DFT results

Task: estimate the rev-vdW-DF2 result for TiCl4 on the clean (001) surface of tetragonal β-Mo2N-type W2N (molecular adsorbate, areal density 0.68 nm⁻²) (remark: the surface is metastable, as it has a lower form).
Answer: shortest bond from adsorbate Ti to surface W 2.83 Å

Task: estimate the rev-vdW-DF2 result for TiI4 on the bare tungsten (110) surface (molecular adsorbate, areal density 0.88 nm⁻²) (remark: partly dissociated, with a bond stretched by over 18%; at best metastable, as a reacted form is lower in r2SCAN+rVV10).
Answer: shortest bond from adsorbate Ti to surface W 2.57 Å